First-principles data

r2SCAN predicts that a Ga atom (bonded to 4 O at 1.84 to 1.88 Å) in amorphous InGaZnO4 of low density (5.53 g/cm³) (defect-free, quenched sample 6) (remark: such values missed their lab check; a learned potential made the glass) has a C_Q(⁷¹Ga) of -13.5 MHz and an EFG asymmetry parameter η of 0.88.